{"compound": "clean (0001) facet of Ru", "system": "reaction C3H8ClSi* + H2O → SiMe3Cl + OH* at a full inhibitor layer of chlorotrimethylsilane (bound by SiMe3Cl → SiC3H8Cl* + ½ H2; 2.5 per nm²), A = 1.57 nm² per cell", "method": "optB88-vdW//r2SCAN+rVV10", "remark": "r2SCAN+rVV10 missed its lab check on layers' densities and losses; a barrierless path may exist; a higher saddle may lie on the way; includes a rearrangement of the surface; other bonds change too; some of the layer's molecules broke further as it was packed", "activation barrier (from the adsorbed state) [eV]": 0.50}